[HSE06] Aurivillius-phase SBT (space group Cmc21), Ba incorporated on the Sr sublattice (Ba_{Sr}): d_min(Ba–O), q = 0 = 2.61 angstrom, Ba dopant offset from the lattice site at q = 0 = 0.03 angstrom